DFT results

Compound, System, Functional, Remark, ¹⁷O quadrupole coupling constant (C_Q) [MHz]
amorphous phase of InGaZnO₄ (270 K/ps quench), "O atom (bonded to 1 In, 1 Ga and 1 Zn; to 2 In, 1 Ga and 1 Zn without the defect; 2.51 Å from the defect) at an O vacancy holding one H (charge -1; as H on metal; the missing O was bonded to 2 In and 2 Ga; nearest metals Ga at 1.8 Å, Ga at 2.3 Å, In at 2.5 Å, Zn at 3.4 Å and In at 3.5 Å)", HSE06 on r2SCAN geometries, "such values missed their lab check; a learned potential made the glass; the structure isn't a minimum in HSE06; it may ionize in a larger cell; metals trap two of the electrons, and in HSE06 such forms are almost never as stable as charge +1; includes a lasting rearrangement of the glass", 6.02